{"compound": "Tl3Mg2US6", "space_group": "C2/m", "method": "r2SCAN meta-GGA", "per-atom electron population of the occupied Tl(6s) states": 1.8, "mean energy of the filled thallium 6s states measured from the valence band edge [eV]": -4.21, "per-atom electron population of the occupied Tl(6p) states": 0.9, "per-atom electron population of the occupied U(6d) states": 2.7, "per-atom electron population of the occupied U(5f) states": 2.8, "mean energy of the filled uranium 5f states measured from the valence band edge [eV]": -0.80}
{"compound": "lead americium fluoride (Pb6AmF15)", "space_group": "R3m, No. 160", "method": "r2SCAN meta-GGA", "per-atom electron population of the occupied Am(5f) states": 6.1, "mean energy of the filled americium 5f states measured from the valence band edge [eV]": -0.60, "per-atom electron population of the occupied F(2p) states": 5.6, "mean energy of the filled fluorine 2p states measured from the valence band edge [eV]": -4.28}
{"compound": "Sn(NH2)2F2", "space_group": "C2/m", "method": "r²SCAN+rVV10", "electric field gradient Vzz at Sn [×10²¹ V/m²]": 14.2, "Sn quadrupolar asymmetry parameter ηQ": 0.22, "electric field gradient Vzz at N [×10²¹ V/m²]": 2.68, "N quadrupolar asymmetry parameter ηQ": 0.84, "size of the N NMR quadrupolar coupling CQ [MHz]": 1.32, "highest nuclear quadrupole resonance frequency of nitrogen [MHz]": 1.27}
{"compound": "Ba2NiPdN", "space_group": "P4/mmm", "method": "r2SCAN meta-GGA", "imaginary part of the interband dielectric function at 0.5 eV": 13, "imaginary part of the interband dielectric function at 0.75 eV": 10, "imaginary part of the interband dielectric function at 1 eV": 15, "imaginary part of the interband dielectric function at 1.25 eV": 13, "imaginary part of the interband dielectric function at 1.5 eV": 10, "imaginary part of the interband dielectric function at 2 eV": 13}
{"compound": "strontium calcium rhodium oxide (Sr2CaRh3O8)", "space_group": "R3m, No. 160", "method": "r2SCAN meta-GGA", "atomic volume [A^3/atom]": 14.0}
{"compound": "Zr4AlSn intermetallic", "space_group": "I422, No. 97", "method": "r2SCAN meta-GGA", "ħω_p (intraband, unscreened) [eV]": 3.05, "minimum unscreened plasma energy over polarizations [eV]": 2.92, "lowest plasmon energy ħω_pl [eV]": 16.09, "solar absorptivity of the opaque material [%]": 45, "visible transmittance T_vis at a film thickness of 10 nm [%]": 24, "width of the hyperbolic region [eV]": 0.00}
{"compound": "gadolinium bismuth oxide (GdBiO4)", "space_group": "P21/c, No. 14", "method": "HSE06 hybrid DFT", "calculated band gap Eg [eV]": 2.20}
{"compound": "ilmenite-type zinc metagermanate", "space_group": "R-3, No. 148", "method": "r2SCAN meta-GGA", "energy separation between the two highest valence bands [eV]": 0.00}